## KBrF$_{4}$ (space group #140), hole transport
r2SCAN + spin-orbit coupling results
remark: The holes are so heavy that they may hop rather than move in bands, which the calculation assumes
Seebeck coefficient α for a doping density of 1e+18/cm³ at 900 K: 852 μV K⁻¹
Seebeck coefficient α for a doping density of 1e+19/cm³ at 900 K: 653 μV K⁻¹
Seebeck coefficient α for a doping density of 1e+20/cm³ at 900 K: 454 μV K⁻¹
Seebeck coefficient α for a doping density of 1e+21/cm³ at 900 K: 252 μV K⁻¹